DFT results

Q: What does PBE0-D3(BJ)/SMD//B3LYP-D4 give for the Si-C bond-breaking step in wet etching of low-k SiCOH (modeled by the Si(OH)F2-CH3 cluster) by HF in water (3 further explicit waters, etchant at 1 mol/L, associative path) (remark: this method missed its lab check)?
A: The free energy of the pre-reaction complex with respect to the isolated reactants at 25 °C is 20.0 kJ/mol, the Gibbs activation energy ΔG‡ of TS1 measured from the separate reactants (2 H transfers with formation of the Si-F bond, 25 °C) is 59.7 kJ/mol, the Gibbs free energy of the intermediate (adduct) relative to the separated reactants at 25 °C is 30.9 kJ/mol, the ΔG(TS2) vs. separated reactants (Si–C scission, 2 H transfers, 25 °C) is 145.3 kJ/mol and the Gibbs energy ΔG of the post-reactive complex relative to the reactants at infinite separation (25 °C) is -51.4 kJ/mol.

Q: What does PBE0-D3(BJ)//ωB97X-D3(BJ) give for the gas-phase ion-pair formation e⁻ + InH2 → InH⁺ + H⁻ + e⁻ (remark: not checked against measurements)?
A: The thermochemical reaction threshold ΔE(0 K) is 8.76 eV.

Task: estimate the DFT-r2SCAN result for interstitial F at the Σ5 (210)[001] symmetric tilt grain boundary in L12 Al3Sc (0.89 solute atoms per nm²).
Answer: nearest-neighbour F–Al spacing (minimum) 1.88 Å, nearest-neighbour F–Sc spacing (minimum) 2.24 Å and expansion normal to the boundary relative to the clean boundary 0.04 Å

Task: estimate the HSE06 on r2SCAN+rVV10 geometries result for orthorhombic antipolar Hf0.5Zr0.5O2 (space group No. 61, Pbca) containing uncompensated oxygen vacancies on 1.56% of the O sublattice (stress-free, one quasi-random Hf16Zr16O63 cell) (remark: not checked against measurements).
Answer: relative energy with respect to the ferroelectric Pca2_1 phase -12.1 meV per formula unit

Task: estimate the LDA on r2SCAN+rVV10 geometries result for a short-circuited Mo(110)/Hf0.5Zr0.5O2(001)/Mo(110) capacitor with a polar Pca2_1 film (8 cation planes thick, ordered alloy, bcc Mo strained to fit the film, abrupt single-domain model, polarization counted from cubic fluorite, with Nb in place of all the outermost cations and 1/2 O added for each outermost cation at its top interface) (remark: not checked against measurements).
Answer: change in mean electron barrier of both interfaces on polarization reversal (P_up − P_down) -0.10 eV and net energy change on reversing the polarization from down to up -0.69 J/m^2

Q: What does HSE06 on r2SCAN geometries give for an H atom (of a hydroxyl; nearest O at 0.991 and 1.74 Å; its O has Ga at 2.09 Å (which has 5 O), In at 2.11 Å (5 O), Zn at 2.23 Å (5 O)) at interstitial H (charge +1; as a hydroxyl; nearest metals In at 2.5 Å, Ga at 2.6 Å, Ga at 2.7 Å, Zn at 2.7 Å and In at 3.0 Å) in amorphous InGaZnO4 (remark: such values missed their lab check, which had only other elements; a learned potential made the glass)?
A: The C_Q(²H) is 0.216 MHz and the EFG tensor asymmetry is 0.07.

Q: What does rev-vdW-DF2//r2SCAN+rVV10 give for the reaction O-H* + O-Ru(EtCp)* → (O)2Ru* + EtCpH (later ligand exchange; following O-H* + Ru(EtCp)(dmpd) → O-Ru(EtCp)* + Hdmpd; the grafted Ru is bonded to one O and one OH of the surface; dmpd = 2,4-dimethylpentadienyl) on amorphous SiO2 with 4.1 OH per nm² (1.45 nm² cell) (remark: not checked against measurements; one patch of a glass that a learned potential made)?
A: The reaction energy to the separated products at the best site found is 4.40 eV.

Task: estimate the r2SCAN+rVV10 on rescaled rev-vdW-DF2 geometries result for Al substituting for one Ru atom at a depth of 2.1 Å in Ru(0001) (remark: the same calculation in rev-vdW-DF2 missed its lab check on pure metals).
Answer: substitution energy of Al for Ru relative to bulk Al and bulk Ru -0.93 eV and ΔE_seg (this site minus the equivalent site at 4.2 Å depth) -0.28 eV

Q: What does RPBE//rev-vdW-DF2 give for the elementary step *AlF + *H → *Al + *HF over Ir(111) (remark: this method puts whole depositions too far uphill)?
A: The ΔE_rxn (species adsorbed separately) is 2.39 eV.

Task: estimate the transition-state theory on rev-vdW-DF2//r2SCAN+rVV10 result for the etch step *CuCl + *Cl → CuCl2(g) (the Cu is an adatom, and takes Cl from the terrace) on Cu(111) with a terrace Cl coverage of 1.1 nm⁻² (0.88 nm² cell) (remark: not checked against measurements; a higher saddle may lie on the way; the products lie above the transition state; the saddle may be that of another motion).
Answer: log10 of the rate constant for crossing the barrier (in s⁻¹) at 25 °C 9.4, log10 of the rate constant for crossing the barrier (in s⁻¹) at 250 °C 10.8 and log10 of the rate constant for crossing the barrier (in s⁻¹) at 600 °C 11.5

Task: estimate the transition-state theory on ωB97M-V//PBE0-D3(BJ) result for the gas-phase reaction ZrCp(NMe2)3 + NH3 → Zr(NH2)(NMe2)3 + CpH (remark: not checked against measurements; the barrier from the reactants' complex may be much higher).
Answer: log10 of the effective first-order rate constant in s⁻¹ for 100 Pa of coreactant at 200 °C -12.3, log10 of the effective first-order rate constant in s⁻¹ for 100 Pa of coreactant at 300 °C -9.8 and log10 of the effective first-order rate constant in s⁻¹ for 100 Pa of coreactant at 400 °C -7.9

Q: What does r2SCAN on HSE06 geometries give for a substitutional Zn dopant adjacent to a substitutional As dopant (Zn_Si–As_Si) in Si (charge 0, spin 1/2, about Cs symmetry, nucleus: Zn with 3 Si at 2.34 to 2.42 Å and 1 As at 2.45 Å, part of the defect, 2.41 Å from the atom with the most spin) (remark: the isotropic part lacks core polarization)?
A: The isotropic hyperfine coupling constant of ⁶⁷Zn is -13.6 MHz and the ⁶⁷Zn dipolar hyperfine coupling T (A∥ = a_iso + 2T) is 9.03 MHz.